First-principles data

mBEEF run on Ta5NbRu6 (C2/m), neutral Ru vacancy (next to 2 Nb, 5 Ru and 6 Ta), 24-atom cell finished: density of states within about 0.4 eV of the Fermi level = 0.621 states/eV per atom
HISS run on ZrS (P4/nmm) finished: density of states within about 0.4 eV of the Fermi level = 0.472 states/eV per atom
hybrid DFT (HSE06) run on Ti3Ru2Pt (P4/mmm), (101) surface, 8.8 Å film finished: density of states within about 0.2 eV of the Fermi level = 0.417 states/eV per atom
DFT-PBEsol run on V₂Pd₉Bi (P4/mmm), neutral vanadium-on-Pd antisite defect (site 2 of 4), 24-atom cell, from the pure elements finished: formation energy = 0.38 eV
DFT-PBEsol run on Ba₃Ag₅, thin (110)-oriented layer, about 9 Å thick, with La for the outermost Ba finished: work function = 2.99 eV
hybrid DFT (HSE06) run on RbCl₂ (I4/mmm), neutral Rb-site vacancy, 30-atom cell finished: theoretical widest gap near the Fermi level = 3.152 eV, theoretical gap between filled and empty levels = 0.000 eV, net spin moment of the cell = 1 μB, largest spin moment on one atom = 0.220 μB
DFT (LDA) run on Sc₃URe₈ (P3m1), neutral Re-on-Sc antisite defect (next to 12 Re, 1 Sc and 3 U), 36-atom cell, from the pure elements (remark: doubtful: it includes the strain energy of another functional's geometry) finished: formation energy = 2.16 eV
optB88-vdW run on Pt₂Al₃ (P3̄m1), Pt-site Ti, 1 in 18 (remark: doubtful: it includes the strain energy of another functional's geometry) finished: substitution energy = 3.61 eV
DFT (r2SCAN) run on Cu3PS4 (P-43m), neutral P-on-Cu antisite, 32-atom cell finished: density of states within about 0.4 eV of the Fermi level = 0.101 states/eV per atom
HISS run on Cr₂CoB₂(101) surface (P4/mbm), 9.1 Å film finished: magnetic moment = 1.25 μB per atom
DFT (r2SCAN) run on ScAlNb₂O₈ (Cm), neutral Al-on-Nb antisite defect (5-fold site), 36-atom cell, from the pure elements finished: formation energy = 4.92 eV
DFT (r2SCAN) run on Ca2MgCu2 (P-3m1), neutral H interstitial, 30-atom cell finished: density of states within about 0.4 eV of the Fermi level = 0.602 states/eV per atom